Computed values

- uncharged 180° domain wall in an SnS-type monolayer of SnGeS2 (Ge and S above, Sn and S below), relaxation started from a wall between two rows, 10 cells per pair of walls: PBEsol (remark: not checked against measurements; the wall may be at a saddle, and functionals differ widely) wall energy (negative if stripes are preferred) 44.83 meV/Å, wall width (from the steepest gradient between rows) 4.9 Å, peak polar displacement between the walls as a share of the uniform layer's 0.99
- monolayer of NbOI2-type TiOCl2 containing an uncharged 180° domain wall, started between two chains, two walls per 2 cells: LDA (remark: not checked against measurements; the wall may be at a saddle, and functionals differ widely) wall energy (negative if stripes are preferred) 0.29 meV/Å, peak polar displacement between the walls as a share of the uniform layer's 1
- uncharged 180° domain wall in an NbOI2-type monolayer of NbOClBr (Cl above, Br below), started within a pair of chains, two walls per 4 cells: PBEsol (remark: not checked against measurements; the wall may be at a saddle, and functionals differ widely) wall energy (negative if stripes are preferred) 0.73 meV/Å, wall width (from the steepest gradient between rows) 3.1 Å, peak polar displacement between the walls as a share of the uniform layer's 1
- uncharged 180° domain wall in a CuInP2S6-type monolayer of CuAlP2S6, started between two rows of mobile ions, two walls per 4 cells: LDA (remark: not checked against measurements; the wall may be at a saddle, and functionals differ widely) wall energy (negative if stripes are preferred) -17.74 meV/Å, wall width (from the steepest gradient between rows) 4.9 Å, peak polar displacement between the walls as a share of the uniform layer's 1.03